Simulation summary

As dangling bond (backed by two Ga) with O in place of the As near the interface of Al2O3 on As-terminated GaAs(001), 0.7 Å into the GaAs from interface 1, the upper As-terminated (001) face of GaAs against Al2O3 / hybrid DFT (HSE06) (remark: one site in one model; one charge is only metastable; the carrier is trapped on other atoms nearby; this method missed its lab check) / +1/0 CTL relative to the GaAs VBM: -0.08 eV
O vacancy close to the GaAs(110)/HfO2 interface, 5.4 Å into the amorphous HfO2 from interface 1, the upper (110) face of GaAs against HfO2, at a site bonded to 3 Hf / hybrid DFT (HSE06) (remark: one site in one model; a metastable level; the glass itself may hold the carrier; this method missed its lab check) / +1/0 CTL relative to the GaAs VBM: 1.06 eV / trap level (+1/0) below E_C of GaAs: 0.19 eV / defect level (+1/0) above E_V of a-HfO2: 4.46 eV / (+1/0) charge transition level below the CBM of amorphous HfO2: 1.09 eV